First-principles data

According to r2SCAN+rVV10, a TiSi₂ (001) [Fddd]/cubic TiIr₃ (111) junction has a work per unit area to separate the interface into two free surfaces of 5.30 J/m², a shortest interfacial contact distance of 2.41 Å and a Φ(film) − Φ(substrate) of -1.39 eV.
According to r2SCAN+rVV10, Pnma AlO2H(100) on C2/m Ga2O3(100) has a work per unit area to separate the interface into two free surfaces of 0.595 J/m², a shortest interfacial contact distance of 2.04 Å and a dipole-induced potential shift at the interface of -1.28 eV.
According to r2SCAN+rVV10, a rhombohedral As (0001)/cubic Cu (111) junction has a work per unit area to separate the interface into two free surfaces of 1.41 J/m², a shortest interfacial contact distance of 2.34 Å and a Φ(film) − Φ(substrate) of -0.424 eV.
At the r2SCAN+rVV10 level, a cubic Cu (111)/rhombohedral TlErS₂ (0001) junction shows a shortest interfacial contact distance of 2.65 Å and a dipole-induced potential shift at the interface of 1.21 eV.
According to r2SCAN, Al3 Na7 O8 (P1̄) has an electronic dielectric permittivity εel (r2SCAN meta-GGA) of 2.53.
At the r2SCAN+rVV10 level, I-42d SiO2(001) on R-3c Al2O3(01-12) shows a work per unit area to separate the interface into two free surfaces of 3.30 J/m², a shortest interfacial contact distance of 1.67 Å and a dipole-induced potential shift at the interface of 2.15 eV.
At the r2SCAN+rVV10 level, P42/mnm TaO2(100) on P-62m CaP(10-10) shows a shortest interfacial contact distance of 2.15 Å and a dipole-induced potential shift at the interface of 2.32 eV.
At the r2SCAN+rVV10 level, Pmn21 Cu2MgSiSe4(110) on P63mc ZnO(10-10) shows a work per unit area to separate the interface into two free surfaces of 0.733 J/m², a shortest interfacial contact distance of 1.86 Å and a dipole-induced potential shift at the interface of 0.0414 eV.